* U₂Ir₂In in P4/mbm: PBEsol+SOC density of states within about 0.4 eV of the Fermi energy 1.916 states/eV per atom, largest on-site spin moment 0.419 Bohr magnetons, maximum magnitude of the site-projected orbital moment 0.718 Bohr magnetons
* Ag₂Cu in P4/nmm, platinum on the silver site (PtAg) (13-fold site), 1 in 16: r²SCAN density of states within about 0.4 eV of the Fermi energy 0.275 states/eV per atom
* Ta₂AlC in R3m, neutral interstitial hydrogen (Hᵢ), 28-atom cell: GGA-PBEsol density of states within about 0.4 eV of the Fermi energy 0.309 states/eV per atom
* MoCu₃Se₄ in P4̄3m, neutral selenium on the molybdenum site (SeMo), 32-atom cell: HSE03 density of states within about 0.4 eV of the Fermi energy 0.566 states/eV per atom
* Pt₂₈BiSi₄₁ in P6̄: r2SCAN-L density of states within about 0.4 eV of the Fermi energy 0.300 states/eV per atom
* CoPd in P3m1, Ir substituting for Co (site 3 of 3), 8.33% Ir: r²SCAN density of states within about 0.4 eV of the Fermi energy 0.812 states/eV per atom, spin polarization P close to the Fermi level -61.89 %, total spin magnetic moment of the cell 26.88 Bohr magnetons, largest on-site spin moment 2.192 Bohr magnetons
* 1T'-TaTe₂ in C2/m: MS-B86bl density of states within about 0.4 eV of the Fermi energy 0.378 states/eV per atom
* Ga3Al5N7As in Cm, neutral Al vacancy (site 5 of 5), 32-atom cell: HISS density of states within about 0.4 eV of the Fermi energy 0.159 states/eV per atom